First-principles data

Calculations on the Zr–vacancy complex (Zr_{Y}–V_{Y}) in C-type yttria (charge -1, spin 1/2, on the Y site with 6 O at a mean 2.28 Å and the Y site with 6 O at a mean 2.28 Å, about C1 symmetry, nucleus: Y with 6 O at 2.11 to 2.40 Å, 2.4 Å from the atom with the most spin) with DD-PBE0 on HSE06 geometries (remark: this charge is never the stable one; the isotropic part lacks core polarization) yield an isotropic part of the ⁸⁹Y hyperfine tensor of 5.14 MHz and an Y-89 axial HFCC b (A∥ = a_iso + 2b) of -0.70 MHz.